DFT results

When cubic CdS (#216) (-0.5% biaxial strain in the (110) plane) is calculated with B3PW91, the computed direct band gap is 2.333 eV. In the lab, unstrained CdS (sphalerite, F-43m) shows a band gap of 2.42 eV (298 K).